At the DFT-HSE06 level, a Mg_B-Vac_N pair in h-boron nitride (at the measured lattice, charge +1, spin 1/2, about Cs symmetry, nucleus: N with 3 B at 1.44 to 1.45 Å, 2.45 Å from the atom with the most spin, mean of 2 alike) shows a ¹⁴N isotropic hyperfine coupling constant of 5.15 MHz, an axial part b of the ¹⁴N hyperfine interaction (A∥ = a_iso + 2b) of 1.67 MHz, a ¹⁴N nuclear quadrupole coupling constant of 0.28 MHz, an asymmetry parameter η of 0.43, a net spin within the atom's Voronoi cell of 0.026 electrons and a Ns↑ − Ns↓ in the atom's PAW sphere of 0.002 electrons.

According to r2SCAN on HSE06 geometries, an Y_Al-N_i pair in wurtzite aluminium nitride (charge 0, spin 1/2, about Cs symmetry, nucleus: N with 4 Al at 1.88 to 1.91 Å, 2.79 Å from the atom with the most spin, mean of 2 alike) (remark: in a test radical the isotropic part was over 25% off the all-electron value) has a ¹⁴N isotropic hyperfine coupling constant of 6.34 MHz and an axial part b of the ¹⁴N hyperfine interaction (A∥ = a_iso + 2b) of 1.72 MHz.

At the DD-PBE0 on HSE06 geometries level, a Ca_Ga-Ca_Ga pair in wurtzite gallium mononitride (charge -1, spin 1/2, about Cs symmetry, nucleus: N with 2 Ga at 1.91 Å and 2 Ca at 2.24 to 2.29 Å, with the most spin) shows a ¹⁴N isotropic hyperfine coupling constant of 20.3 MHz, an axial part b of the ¹⁴N hyperfine interaction (A∥ = a_iso + 2b) of 36.4 MHz, a ¹⁴N nuclear quadrupole coupling constant of 5.06 MHz and a net spin within the atom's Voronoi cell of 0.793 electrons.

According to PBEsol on HSE06 geometries, the point defect Re_Si in beta-trisilicon tetranitride (charge +2, spin 1/2, about Cs symmetry, nucleus: N with 2 Si at 1.77 to 1.79 Å and 1 Re at 1.85 Å, 1.85 Å from the atom with the most spin) has a ¹⁴N isotropic hyperfine coupling constant of -3.02 MHz, an axial part b of the ¹⁴N hyperfine interaction (A∥ = a_iso + 2b) of 2.09 MHz, a ¹⁴N nuclear quadrupole coupling constant of 0.68 MHz and a net spin within the atom's Voronoi cell of 0.034 electrons.

According to DD-PBE0 on HSE06 geometries, a B_Si-F_O pair in disilicon dinitride oxide (Cmc2_1) (charge -1, spin 1/2, about C1 symmetry, nucleus: N with 3 Si at 1.69 to 1.91 Å, 1.91 Å from the atom with the most spin) (remark: this charge is never the stable one) has a ¹⁴N isotropic hyperfine coupling constant of 78.9 MHz, an axial part b of the ¹⁴N hyperfine interaction (A∥ = a_iso + 2b) of 4.49 MHz, a ¹⁴N nuclear quadrupole coupling constant of -2.12 MHz and a net spin within the atom's Voronoi cell of 0.118 electrons.